First-principles data

* Ca2AlGeO6 [No. 225], (110) face: r2SCAN+rVV10 E_vac − EF 7.04 eV
* CdGeSe3 [C2221], wavelength: 470, thickness: 500, diameter: 20, bias: 1.2, gap: HSE06, bands: semilocal: a photodiode's simulation (drift-diffusion, with HSE06's gap and AMSET on r2SCAN's bands) photodiode cut-off frequency 12.03 GHz, quantum efficiency under 470 nm illumination 88 %, η × f_3dB 10.64 GHz, saturation photocurrent density 3353.5 A/cm²
* Nd4Cd15S21 [P31m], gap: own, wavelength: 193, period: 100, width: 30, height: 150: Meep, on r2SCAN with the gap of VASP's r2SCAN wire-grid polarisation extinction ratio for 193 nm light 35.9 dB, wire grid polarizer transmission (193 nm) 26 %
* RuPS [No. 14], (100) face: r2SCAN+rVV10 E_vac − E_VBM 5.52 eV
* Y5Bi3O12 [No. 229]: r2SCAN mass density 6.66 g/cc, cohesive energy 5.93 eV atom⁻¹
* pyrite-type MgSe2 [No. 205]: HSE06 (remark: with a line 86% as strong at 246 cm⁻¹) HSE06 frequency of the most intense IR mode 233 1/cm
* NaScTi2O6 [No. 11]: PBE0 (remark: without LO-TO splitting) highest optical phonon frequency at Γ 800 1/cm
* CuPdO2 [Pmmm]: r2SCAN incompressibility 174 GPa
* MnPtSi [No. 216]: r2SCAN formation energy -0.55 eV atom⁻¹
* Na10CaPdSc6O16 [C2/m]: r2SCAN mass density 3.59 g/cc, energy relative to competing phases 44 meV/atom, cohesive energy 5.19 eV atom⁻¹
* zircon-type LuVO4 [I41/amd]: r2SCAN formation energy -3.25 eV atom⁻¹
* Cs2SnTe4 [No. 62], temperature: 300: Boltzmann equation in PET-MAD, on a structure that the potential relaxed and DFT didn't relative weight of the Wigner coherence term in κ_lat at 300 K (BTE with an ML interatomic potential) 30.00 %, relative weight of the four-phonon channel in the scattering of phonons that carry heat, from MLIP-based Boltzmann transport at 300 K 14.0 %, κ-weighted median phonon MFP (MLIP, BTE, 300 K) 6.6 nm, lattice thermal conductivity κa at 300 K (Boltzmann transport, ML potential) 0.23 W m⁻¹ K⁻¹, lattice thermal conductivity κb at 300 K from BTE calculations with an ML potential 0.40 W m⁻¹ K⁻¹, κL,c(300 K) from MLIP + phonon BTE 0.25 W m⁻¹ K⁻¹
* cobalt monogermanide [No. 191]: r2SCAN V/N 13.5 A^3/atom
* AgTe7 [No. 5], (10-2) face: r2SCAN+rVV10 surface energy 0.34 J/m^2
* scandium tantalate [No. 88]: r2SCAN formation energy -3.43 eV atom⁻¹
* Y2RhIrTe2 [I-42d]: HSE06 theoretical energy band gap 0.49 eV